Computed values

compound & space group & system & theory & remark & result \\
\hline
native copper oxide modeled as Cu2O(100) with 5.6 bridging OH nm⁻² & - & reaction O-H* + Ti(NMe2)4 → O-Ti(NMe2)3* + HNMe2 (Ti(NMe2)4 = tetrakis(dimethylamido)titanium), 1.43 nm² cell, gas at 10 Pa & transition-state theory on optB88-vdW//r²SCAN+rVV10 & r2SCAN+rVV10 missed its lab check on sticking probabilities & log10 of net reaction events per site per second at 150 °C, disregarding competing reactions 4.2; log10 of net reaction events per site per second at 250 °C, disregarding competing reactions 4.1; log10 of net reaction events per site per second at 350 °C, disregarding competing reactions 3.3; log10 of net reaction events per site per second at 450 °C, disregarding competing reactions 2.3 \\
amorphous HfO2 with 6.7 OH per nm² & - & (cyclopentadienyl)tris(dimethylamido)hafnium adsorbed on a full inhibitor layer of acetic acid (bound by AcOH + OH* → C2H3O2* + H2O; 6.7 per nm²), 1.19 nm² cell, gas at 10 Pa & transition-state theory on r²SCAN+rVV10 & not checked against measurements; one patch of a glass that a learned potential made; with estimated vibrations & log₁₀ of the equilibrium fractional surface coverage of the undissociated molecule at 250 °C, reactions excluded -6.9 \\
C49 TiSi2 & Cmcm & (111) top surface, current along [10-1], single crystal with fully diffuse surfaces & r²SCAN + a Boltzmann size-effect model & not checked against measurements; its bulk resistivity comes from a calculation that missed its lab check & ρ(295 K) of a square wire, w = h = 5 nm 46.9 uOhm cm; ρ(295 K) of a square wire, w = h = 10 nm 30.0 uOhm cm; ρ(295 K) of a square wire, w = h = 20 nm 21.4 uOhm cm \\
missing O atom near the interface of amorphous SiO2 with amorphous InGaZnO4, atomistic model 2 & - & 2.3 Å into the amorphous InGaZnO4 from interface 1, total charge 0, reaction: the O vacancy + H2 → 2 H on its cations & HISS & one path at one site in one model; not checked against measurements & ΔEIS vs. neutral site + H2(g) 0.38 eV; apparent activation energy relative to the separated neutral site and gas-phase H2 1.41 eV; energy change from the isolated neutral site and gaseous H2 to the final state -0.52 eV \\
two-atom system of uncharged Ga and I in free space & - & lowest electronic state found, relative to the separate atoms & scalar-relativistic LDA & not checked against measurements & interaction energy ΔE_int at 1.3 Å 46.86 eV; interaction energy ΔE_int at 1.4 Å 30.20 eV; interaction energy ΔE_int at 1.5 Å 18.94 eV; interaction energy ΔE_int at 1.6 Å 11.24 eV; interaction energy ΔE_int at 1.8 Å 2.311 eV; interaction energy ΔE_int at 2 Å -1.842 eV \\
amorphous InGaZnO_x (In/Ga/Zn molar ratio 1/2/1) & - & In atom (neighbours O at 2.06, 2.09, 2.12, 2.17 and 2.37 Å; nearest metal Zn at 2.86 Å; 3.92 Å from the defect) at an O vacancy (charge +2; the missing O was bonded to 1 In and 2 Ga; nearest metals In at 1.8 Å, Ga at 1.9 Å, Ga at 2.2 Å, Ga at 3.5 Å and Zn at 3.7 Å) & r²SCAN ΔSCF & not checked against measurements; a learned potential made the glass; includes a lasting rearrangement of the glass; without the cell's charged background, about 0.2 eV higher per unit of positive charge & ΔBE(In 3d) relative to the In mean in the defect-free film -0.14 eV \\
amorphous Si3N4 & - & reaction Si-N + NH3 → Si-NH2 + H-N of one molecule with one Si-N bond, at one 1.84 Å bond picked as typical, with the attacked Si bonded to 4 N, and the leaving N to 3 Si at angles of 102° and 118° to the bond & transition-state theory on r²SCAN+rVV10 & not checked against measurements; a learned potential made the glass; other bonds change too; the highest of 2 saddles; a higher saddle may lie on the way; no tunnelling or back reaction & log10 of the rate in s⁻¹, normalized per bond, at the equilibrium gas loading for 1 bar and 400 °C -13.6; log10 of the rate in s⁻¹, normalized per bond, at the equilibrium gas loading for 1 bar and 900 °C -6.0 \\
gas-phase dissociative ionization e⁻ + PbMe2 → PbMe + CH3⁺ + 2 e⁻ & - & - & PBE0-D3(BJ)//ωB97X-D3(BJ) & not checked against measurements & Eth (thermochemical, 0 K) 11.83 eV \\
amorphous SiO2 with 4.1 OH/nm² & - & reaction O-H* + (O)2AlCl* → (O)3Al* + HCl (later ligand exchange; following O-H* + AlCl3 → O-AlCl2* + HCl and then O-H* + O-AlCl2* → (O)2AlCl* + HCl; the grafted Al is bonded to two O and one OH of the surface), 1.45 nm² cell & ωB97M-V//r²SCAN+rVV10 & not checked against measurements; one patch of a glass that a learned potential made & reaction energy ΔEr to the isolated products 1.44 eV; reaction energy to separated products at the most favorable site found 1.36 eV; ΔE_rxn (adsorbed products, before desorption) 1.02 eV; energy cost of desorbing the gaseous product from the surface 0.42 eV \\
4H-SiC & - & Sr substituting for Si (SrSi), on the 2a site with 4 C neighbours at a mean 1.88 Å & HSE06 & the host's gap may be too narrow & transition level ε(-1/-2) measured from the VBM 1.78 eV; transition level ε(-1/-2) measured down from the CBM 1.36 eV \\
amorphous InGaZnO_x (In/Ga/Zn molar ratio 2/1/1) & - & O atom (bonded to 2 In and 1 Ga; to 2 In, 1 Ga and 1 Zn without the defect; 3.19 Å from the defect) at an O vacancy holding one H (charge +1; as H on metal; the missing O was bonded to 1 In, 1 Ga and 1 Zn; nearest metals Zn at 1.7 Å, In at 2.1 Å, Ga at 2.5 Å, Ga at 3.0 Å and Zn at 3.6 Å) & LAK on r²SCAN geometries & such values missed their lab check; a learned potential made the glass; includes a lasting rearrangement of the glass & ¹⁷O QCC (C_Q) 5.60 MHz \\
Cl⁻ + Mo(CO)2⁺ ion-pair channel of gas-phase MoCl(CO)2 under electron impact & - & - & CCSD(T)//ωB97X-D3(BJ) & not checked against measurements; a ground state's spin is unsure & Eth (thermochemical, 0 K) 7.58 eV \\
Ru & P6_3/mmc, #194 & exchange of a solute Hf atom with a neighboring Ru vacancy, 2.64 Å jump with fractional vector 0.33, 0.67, 0.5 & RPBE + a wind-force scattering model & the same calculation in r2SCAN missed its lab check; its sign is often wrong in transition metals & electromigration wind-force coefficient K, Z*_wind × ρ, with j parallel to the jump vector (negative = force in the direction of electron flow) 82 uOhm cm \\
bare amorphous InGaZnO4 & - & Zn atom (in CH3Zn; bonded to C, and to 2 O of the surface) of reacted ZnMe2 (split into CH3Zn (on O) and CH3 (on In)), coverage 0.86 per nm² & HSE06 ΔSCF on r²SCAN+rVV10 geometries & its lab check passed, but had no case like this; one small patch, and a learned potential made the glass; other products may be lower & Zn 2p3/2 core-level shift with respect to the substrate line 0.08 eV \\
Si & - & Ca interstitial (Ca_i), in its lowest form at each charge & HSE06 & the spin is unsure; a charge isn't stable at this strain & strain-induced change in formation energy of the defect in charge state 0, most favourable orientation, (001) biaxial strain of -2% 147 meV; strain-induced shift in formation energy for the lowest-energy defect orientation, uniaxial stress along [110], -1% strain, q = 0 42 meV; strain-induced shift in formation energy for the lowest-energy defect orientation, uniaxial stress along [110], +1% strain, q = 0 -113 meV \\
bare (001) surface of the monoclinic polymorph of WO3 & - & ordered monolayer of the sulfonic acid C12H26O3S (R-SO3H → RSO3* + H*, R = dodecyl, H* on a surface anion) & BEEF-vdW on rev-vdW-DF2 geometries & not checked against measurements; a small difference, which magnifies errors; at one density or more, protons moved, so the layer isn't quite the equation's product & reaction energy per additional molecule as coverage goes from 1.84 to 3.69 nm⁻² (negative if favourable) -1.4 eV \\
bare Cu(111) & - & reaction CF3COOH → O2CCF3* + H*, 0.88 nm² cell, gas at 10 Pa & transition-state theory on optB88-vdW//r²SCAN+rVV10 & r2SCAN+rVV10 missed its lab check on sticking probabilities; assumes that the H is carried off & log10 of net reaction events per site per second at 150 °C, disregarding competing reactions 0.7; log10 of net reaction events per site per second at 250 °C, disregarding competing reactions 0.6; log10 of net reaction events per site per second at 350 °C, disregarding competing reactions 0.6; log10 of net reaction events per site per second at 450 °C, disregarding competing reactions 0.6 \\
ferroelectric NbLiO3 & R3c, #161 & Sb substituting for Li (SbLi) & HSE06 & the host's gap is unsure & transition level ε(+4/+2) measured from the VBM 3.42 eV; transition level ε(+4/+2) measured down from the CBM 1.81 eV \\
tetragonal (P42/nmc) ZrO2 with Y on 12.5% of the cation sites and compensating vacancies on 3.12% of the O sites & - & clamped to the polar phase's (111) plane at -2% biaxial strain, in its own lowest orientation, one quasi-random Zr28Y4O62 cell & r²SCAN+rVV10 & - & mass density 6.023 g/cm^3; effective polar phonon frequency 245 cm-1 \\
baddeleyite (ZrO2) & - & complex of C substituting for O and a vacancy on the O sublattice (CO–VO), charge -1, spin 1/2, on the O site with 4 Zr at a mean 2.21 Å and the O site with 3 Zr at a mean 2.09 Å, about C1 symmetry, nucleus: Zr with 5 O at 2.11 to 2.20 Å and 1 C at 2.12 Å, 4.15 Å from the atom with the most spin & HSE06 & not checked against measurements; the sign means little, as η is near 1 & quadrupole interaction constant eQV_zz/h for zirconium-91 59.8 MHz; quadrupole asymmetry parameter 0.98 \\
(10-16)[1-210] symmetric tilt GB in hcp Os & - & - & r²SCAN + Landauer transport & this method missed its lab check; may not be converged & ASR (area-specific resistance) 0.981 fΩ m²; mean probability of electron backscattering at the interface 59.2 %; G/A (Landauer) 0.6033 ×10¹⁵ S/m² \\
H-covered AlN(10-10) at a coverage of 6.5 H atoms/nm², starting from the clean surface & - & 0.93 nm² cell & r²SCAN+rVV10 & from a provisional projection & mean ICOHP per H-Al bond, added H with 1 Al neighbors -5.67 eV; ICOBI_avg (H–Al) for added H with 1 H–Al bonds 0.83 \\
Se vacancy with added N near the interface of amorphous HfO2 on monolayer WSe2 & - & 1.6 Å into the monolayer WSe2 from interface 1 & HSE06+D3(BJ) & one site in one model & total spin moment in charge state -1 0.00 μ_B; length of the shortest bond formed by the N atom, with W, charge state -1 2.013 Å; IAO atomic charge of N for the defect in charge state -1 -0.77 e \\
aqueous cleavage of the Si-O bond of Si(OH)3-OAl(OH)3⁻ (a cluster model of a silicate of Al) by acid hydrolysis with H3O⁺ & - & 3 further explicit waters, etchant at 1 mol/L, associative path & LC-ωPBE-D3(BJ)/SMD//B3LYP-D4 & this method missed its lab check; in ωB97M-V/SMD it lies below a neighboring minimum, so is no barrier from that side; includes the metal's uptake of water; the metal may hold too few waters; forms with a further bridge, which can be much lower, were left out & ΔG at 25 °C from the separated reactants to the first transition state (Si–O bond formation with hydrogen transfer) 46.7 kJ mol⁻¹; ΔG‡ for Si-O cleavage with H transfer via TS3 measured from the separated reactants at 25 °C 49.7 kJ mol⁻¹ \\
CuAl2 & I4/mcm & Ni on Cu's site, rich limits set by the pure elements or spontaneous vacancies, ignoring other compounds & PBEsol on r²SCAN geometries & not checked against measurements & solution energy of Ni under Cu-rich conditions, relative to bulk Ni -0.91 eV; solution energy of Ni under Al-rich conditions, relative to bulk Ni -1.43 eV \\
Sb interstitial in a-Si3N4 & - & Fermi level at mid-gap & DD-PBE0 on r²SCAN geometries & not checked against measurements; a learned potential made the glass; the guest binds to a flaw of the glass in some cells & equilibrium charge state 1 e \\
H interstitial in amorphous Ga-Zn-O (Ga:Zn = 1:5) & - & 150-atom sample no. 4, Fermi level at the conduction band minimum, against ½H2 & HISS & a learned potential made the glass; not checked against measurements & min. E_f over sites (charge state +1) -0.41 eV; ΔEf(q = -1) at the lowest-energy site, with q = -1 limited to the hydride -0.22 eV \\
an isolated pair of neutral H and Sc atoms & - & lowest electronic state found & scalar-relativistic r²SCAN & - & HOMO energy at 0.25 Å -2.63 eV; HOMO energy at 0.3 Å -2.51 eV; HOMO energy at 0.35 Å -2.49 eV; HOMO energy at 0.4 Å -4.10 eV; HOMO energy at 0.45 Å -4.13 eV; HOMO energy at 0.5 Å -4.16 eV \\
molybdenum silicide (MoSi2) & I4/mmm, #139 & C11b structure, in shear on (001) along [110], other stresses relaxed & r²SCAN & - & linear-elastic shear modulus 213 GPa \\
dissociation of surface-bound cyclo[C(CH2CH3)(SiI3)CHCHCHCH] into cyclo[C(CH2CH3)(SiI2)CHCHCHCH]* and I* on NiSi2(111) terminated by Si & - & - & harmonic transition-state theory on rev-vdW-DF2 & this method missed its lab check on barriers; the barrier may be too low, as DFT didn't follow the whole path & log10 kf(200 °C) in s⁻¹ 4.8; log10 kf(300 °C) in s⁻¹ 6.2; log10 kf(400 °C) in s⁻¹ 7.2; log10 kb (s⁻¹ per site, unit coverages) at 300 °C -4.0; log10 of the reaction probability per gas-surface collision at 300 °C -4.6 \\
bare Mo(110) & - & bis(tert-butylimido)bis(dimethylamido)molybdenum adsorbed on a full inhibitor layer of acetylacetone (enol) (bound by Hacac → C5H7O2* + ½ H2; 3.3 per nm²), 1.54 nm² cell & transition-state theory on r²SCAN+rVV10 & not checked against measurements; with estimated vibrations & 150 °C rate constant for desorption as the intact molecule, as log10(k/s⁻¹) 11.7 \\
gas-phase protolysis IrCp(CO)2 + HCl → IrCl(CO)2 + CpH & - & - & r²SCAN-D4//ωB97X-D3(BJ) & the same calculation in ωB97M-V missed its lab check on transition metals' reaction enthalpies & molar reaction enthalpy ΔrH at T = 298 K 83.8 kJ mol⁻¹ \\